Computed values

AM05 predicts that Rb<sub>2</sub>H<sub>2</sub>Te [C2/c] has a computed smallest valence-to-conduction band gap at the same k-point of 3.187 eV. DFT (PBEsol) gives Al<sub>2</sub>ScYN<sub>4</sub> [C2/m] a computed smallest valence-to-conduction band gap at the same k-point of 1.597 eV. HISS gives IrLaH<sub>6</sub> [R-3m] ((11-20) in-plane biaxial strain of -1.2%) a computed smallest valence-to-conduction band gap at the same k-point of 4.541 eV. GW (G0W0@PBE) gives ZrSSe [P2<sub>1</sub>/m] ((100) in-plane biaxial strain of +1.5%) a computed smallest valence-to-conduction band gap at the same k-point of 1.694 eV. DFT (r2SCAN) predicts that ZnBeO<sub>2</sub> [I-42d] ((100) in-plane biaxial strain of +1.5%) has a computed smallest valence-to-conduction band gap at the same k-point of 3.317 eV. GW (G0W0@r2SCAN) predicts that NaLiAg2HfS4 [P-42m] (+1% biaxial strain in the (001) plane) has a computed smallest valence-to-conduction band gap at the same k-point of 3.807 eV. DFT-LDA predicts that beta-SrCN<sub>2</sub> (shear strain of +5.4% between the [11-20] and [0001] directions) has a computed smallest valence-to-conduction band gap at the same k-point of 3.882 eV. DD-r2SCANH gives gamma-CuBr [F-43m] a computed smallest valence-to-conduction band gap at the same k-point of 1.659 eV. In the lab, it shows a band gap of 2.94 eV (298 K). hybrid DFT (HSE06) predicts that Ga<sub>2</sub>Hg<sub>2</sub>Cu<sub>2</sub>TeS<sub>5</sub> [P1] (constrained to the Cu<sub>2</sub>Hg<sub>2</sub>In<sub>2</sub>TeS<sub>5</sub> lattice) has a computed smallest valence-to-conduction band gap at the same k-point of 0.364 eV. DD-RSH-CAM predicts that AgLuBaSe<sub>3</sub> [Cmcm] has a computed smallest valence-to-conduction band gap at the same k-point of 2.874 eV. SCAN gives YScO<sub>3</sub> [R-3] (constrained to the ScInO<sub>3</sub> lattice) a computed smallest valence-to-conduction band gap at the same k-point of 5.277 eV. r2SCAN+D3(BJ)-ATM+SOC gives Ga<sub>2</sub>In<sub>2</sub>LuN<sub>5</sub> [Imm2] a computed smallest valence-to-conduction band gap at the same k-point of 1.054 eV. hybrid DFT (HSE06) predicts that In3AlAs4 [R3m] (+0.8% uniaxial strain along [11-20]) has a computed smallest valence-to-conduction band gap at the same k-point of 0.764 eV, a ΔE vs. the undeformed cell of 0.467 meV/atom and a stress along the uniaxial loading direction (positive for tension) of 0.690 GPa. r2SCAN+D3(BJ) predicts that GaHgBr<sub>4</sub> [P-1] has a computed smallest valence-to-conduction band gap at the same k-point of 2.911 eV. hybrid DFT (HSE06) predicts that SnHfGe<sub>2</sub>O<sub>8</sub> [Cmm2] has a computed smallest valence-to-conduction band gap at the same k-point of 3.744 eV. GW (G0W0@r2SCAN) predicts that In<sub>2</sub>CsClBr<sub>2</sub> [I4/mmm] has a computed smallest valence-to-conduction band gap at the same k-point of 3.525 eV. WC gives SrAl2TiO6 [R-3] a computed smallest valence-to-conduction band gap at the same k-point of 3.390 eV. hybrid DFT (HSE06) predicts that Al<sub>2</sub>Zn<sub>3</sub>S<sub>5</sub>Se [R3] ((0001) in-plane biaxial strain of -1.5%) has a computed smallest valence-to-conduction band gap at the same k-point of 3.595 eV. SCAN predicts that VMgKO<sub>4</sub> [Cmcm] has a computed smallest valence-to-conduction band gap at the same k-point of 3.896 eV. hybrid DFT (HSE06) predicts that Zn<sub>4</sub>OTe<sub>3</sub> [P-43m] ((001) in-plane biaxial strain of +1.5%) (remark: doubtful) has a computed smallest valence-to-conduction band gap at the same k-point of 0.476 eV. SCAN predicts that Bi<sub>2</sub>CdK<sub>4</sub> [R-3m] has a computed smallest valence-to-conduction band gap at the same k-point of 0.642 eV. hybrid DFT (HSE06) predicts that 2H-WTe<sub>2</sub> has a computed smallest valence-to-conduction band gap at the same k-point of 1.337 eV. r2SCAN+D3(BJ) predicts that RbTaSI4 [C2] has a computed smallest valence-to-conduction band gap at the same k-point of 1.666 eV. hybrid DFT (HSE06) predicts that Sn<sub>2</sub>O<sub>3</sub> [P2<sub>1</sub>/c] (-2.25% biaxial (001) strain at constant perpendicular cell length) has a computed smallest valence-to-conduction band gap at the same k-point of 2.330 eV.